Computed values

Compound & Symmetry & Method & Remark & Energy of mixing from TaC and HfC in the Fm-3m structure [meV/atom] \\
\hline
Hf$_3$TaC$_4$ & Pm-3m, No. 221 & TPSS & doubtful: it includes the strain energy of another functional's geometry & -23.20 \\